First-principles data

Q: What does DFT (PBEsol) give for monoclinic K3 Mg1 O12 Sb3 Zn2 (#5)?
A: The V/N is 18.9 Å3/atom.